fluorinated monoclinic HfO2(-111) with 18.3 × 10¹⁴ F atoms/cm², one impact of a neutral 50 eV Ar atom, θ_in = 0°, aimed 0.1 Å from the topmost atom, here F, along a line 0.08 Å from F 1.8 Å above the top and 0.69 Å from Hf in the top level, surface at 0 K, depth below the host's top atom, negative if above
functional: r2SCAN molecular dynamics
remark: one trajectory, not a mean
increase in potential energy at t = 63.2 fs: 17.18 eV
increase in potential energy at t = 104.9 fs: 20.33 eV
increase in potential energy at t = 145.1 fs: 18.79 eV
increase in potential energy at t = 187.1 fs: 18.32 eV
increase in potential energy at t = 229.1 fs: 17.42 eV
increase in potential energy at t = 523.1 fs: 12.75 eV